DFT results

Calculations on a surface Si atom (bonded to 4 Ni and Si, and to Cl of the adsorbate; 0.1 Å above the adsorbate-free surface's top heavy atom) beside reacted SiH3Cl (split into SiH3 (on Ni and Si) and Cl (on Si)) on pristine (010) facet of Pnma NiSi (smallest lattice constant b) (θ = 0.89 nm⁻²) with PBEsol ΔSCF on r2SCAN+rVV10 geometries (remark: its lab check passed, but had no case like this; the thin slab distorts; the surface is metastable, as it has a lower form; other products may be lower) yield a Si 2p3/2 core-level binding energy relative to E$_{F}$ (calibrated against one experimental peak) of 100.03 eV and a Si 2p3/2 CLS relative to the substrate component of 0.26 eV.
Calculations on B at the coincidence boundary between Mo (110) and TiN (001) (area per solute 0.84 nm², supercell with 12:10 surface cells, rotation angle 26.2°, in-plane strains in TiN of -1.9% and -4.1%) with RPBE (remark: not checked against measurements; an idealized interface, with no sites tried inside the TiN) yield a lowest segregation energy, referenced to an interstitial site in bulk Mo (negative values favour segregation) of -3.69 eV.
Calculations on an O atom (neighbours Ga at 1.86 Å (which has 4 O), Ga at 1.93 Å (4 O), Ga at 1.94 Å (4 O); 2.1 Å from the defect) at an O vacancy (charge +2; the missing O was bonded to 3 Ga; nearest metals Ga at 2.0 Å, Ga at 2.2 Å, Ga at 2.3 Å, Ga at 3.2 Å and Ga at 3.9 Å) in amorphous indium gallium oxide with an atomic In:Ga ratio of 1:5 with r2SCAN ΔSCF (remark: not checked against measurements; a learned potential made the glass; without the cell's charged background, about 0.2 eV higher per unit of positive charge) yield an O 1s BE shift vs. mean O BE of the defect-free film of 0.89 eV.
With r2SCAN + a Boltzmann size-effect model, we obtain for ScCo2Si2 (I4/mmm) (averaged over orientations, single crystal with fully diffuse surfaces) (remark: not checked against measurements; its bulk resistivity comes from a calculation that missed its lab check) a 295 K resistivity of a square nanowire, 5 nm × 5 nm cross-section of 46.7 μΩ·cm, a 295 K resistivity of a square nanowire, 10 nm × 10 nm cross-section of 31.0 μΩ·cm, a 295 K resistivity of a square nanowire, 20 nm × 20 nm cross-section of 22.9 μΩ·cm and a 295 K resistivity of a square nanowire, 50 nm × 50 nm cross-section of 18.2 μΩ·cm.
Calculations on an isolated C⁰–Fe⁰ atom pair (lowest electronic state located, positive if the negative end points away from Fe) with scalar-relativistic r2SCAN yield a dipole moment μ at an interatomic distance of 1.4 Å of 1.78 D.
With r2SCAN, we obtain for cubic B1 N1 (F$\bar{4}$3m) (tensile loading in the [100] direction, uniaxial stress state) a tensile Cauchy stress σ at a strain of 15% of 105.9 GPa, a tensile Cauchy stress σ at a strain of 17.5% of 120.3 GPa, a tensile Cauchy stress σ at a strain of 20% of 133.3 GPa, a tensile Cauchy stress σ at a strain of 22.5% of 145.0 GPa and a tensile Cauchy stress σ at a strain of 25% of 155.1 GPa.
With ωB97M-V//r2SCAN+rVV10, we obtain for hexafluorobutadiene adsorbed on bare Si0.5Ge0.5(100), with buckled dimers (p(2×2)) (coverage 0.82 per nm², intact) (remark: the same calculation in r2SCAN+rVV10 missed its lab check; one random arrangement of the alloy) an E$_{ads}$ (negative for stable adsorption) of -2.86 eV.
With PBEsol, we obtain for the solute element Si at the (111)-oriented free surface of cubic Cu (Fm$\bar{3}$m) (vicinal (332) face without reconstruction, 11.7 Å terraces separated by close-packed B ledges (triangular microfacets), one ledge-attached Si adatom per 7.6 Å of ledge) (remark: converged only to about 0.04 eV) a change in work function (Φ − Φ$_{clean}$) of 0.15 eV.